DFT results

Al2Ti2GeO9 (space group C2/m), N substituting for O (site 1 of 7), 1 in 18
functional: GGA-PBEsol
net spin moment of the cell: 1 μB
largest spin moment on one atom: 0.507 μB

Mg$_{3}$Ga$_{2}$GeO$_{8}$ (space group Cm), neutral Mg antisite on the Ga site (Mg$_\text{Ga}$) (site 2 of 2), 28 atoms per supercell
functional: r²SCAN
net spin moment of the cell: 1 μB
largest spin moment on one atom: 0.483 μB

Cs$_{2}$ScCl$_{5}$ (space group P4/mmm), substitutional Se impurity at the Cl site (Se$_\text{Cl}$) (6-fold site), 1 out of 20
functional: r²SCAN
net spin moment of the cell: 1.001 μB
largest spin moment on one atom: 0.470 μB

CrAg$_{3}$S$_{4}$ (space group I-42m), substitutional Br impurity at the S site (Br$_\text{S}$), 1 out of 16
functional: HSE
net spin moment of the cell: 5 μB
largest spin moment on one atom: 2.233 μB

zircon-type ScVO4 (space group I41/amd), Pt substituting for Sc, 1 in 6
functional: r²SCAN
net spin moment of the cell: 1 μB
largest spin moment on one atom: 0.561 μB

alpha-CdP$_{2}$, substitutional Fe impurity at the Cd site (Fe$_\text{Cd}$), 1 out of 8
functional: GGA-PBEsol
net spin moment of the cell: 4 μB
largest spin moment on one atom: 2.859 μB

W$_{2}$Mo$_{2}$S$_{5}$Te$_{3}$ (space group P3m1), substitutional Sc impurity at the W site (Sc$_\text{W}$) (next to 6 S), 1 out of 6
functional: HSEsol
remark: doubtful
net spin moment of the cell: 0.000 μB
largest spin moment on one atom: 0.001 μB

MgV2HfO6 (space group R3), neutral Mg vacancy, 40-atom cell
functional: GGA-PBEsol
net spin moment of the cell: 14 μB
largest spin moment on one atom: 1.570 μB

InAsO$_{4}$ (space group Cmcm), neutral In monovacancy (V$_\text{In}$), 36 atoms per supercell
functional: PBEsol+D3
net spin moment of the cell: 3 μB
largest spin moment on one atom: 0.654 μB

MgAl$_{2}$O$_{4}$ (space group I4$_{1}$/amd), substitutional Mn impurity at the Mg site (Mn$_\text{Mg}$), 1 out of 4
functional: GGA-PBEsol
net spin moment of the cell: 5 μB
largest spin moment on one atom: 4.341 μB

LuTaO$_{4}$ (space group P2$_{1}$/c), neutral Lu monovacancy (V$_\text{Lu}$), 48 atoms per supercell
functional: r²SCAN+rVV10
net spin moment of the cell: 3 μB
largest spin moment on one atom: 0.746 μB

alpha-Na$_{3}$AlF$_{6}$, substitutional Ge impurity at the Al site (Ge$_\text{Al}$), 1 out of 4
functional: r²SCAN+rVV10
net spin moment of the cell: 1 μB
largest spin moment on one atom: 0.303 μB